TiRh6Au2 [Immm]
functional: r2SCAN
cell length a: 3.853 angstrom
lattice parameter b: 8.271 angstrom
c-axis length: 8.284 angstrom
density: 13.32 g/cm³
nearest-neighbor distance averaged over all atoms: 2.675 angstrom

CaScAl6 [P4/mmm], -3% biaxial strain in the (001) plane
functional: r2SCAN
cell length a: 4.058 angstrom
c-axis length: 8.444 angstrom
density: 2.949 g/cm³
nearest-neighbor distance averaged over all atoms: 2.869 angstrom
shortest Sc nearest-neighbour distance: 2.869 angstrom
longest Sc bond length in the first coordination shell: 2.883 angstrom